crystal & symmetry & case & theory & work function Φ [eV] \\
\hline
MnCu3Al4 & P4/mmm & (110) surface, 8.2 Å film & HISS & 4.49 \\